Computed values

crystal & case & method & remark & ratio of linear lattice strain to dopant concentration, ε/N [Å3] & calculated bandgap variation arising from impurity-induced lattice strain alone [eV] \\
\hline
heavily As-doped In$_{2}$O$_{3}$ (Ia-3) with 3.12% substitution on the In sublattice (9.5×10²⁰ cm⁻³) & neutral charge state, periodic dopant images, 6 O nearest neighbours, cell held at the pristine r2SCAN lattice, site symmetry 1 & r2SCAN & not checked against measurements; another form is close in energy, and other methods may prefer it & 0.25 & -0.004 \\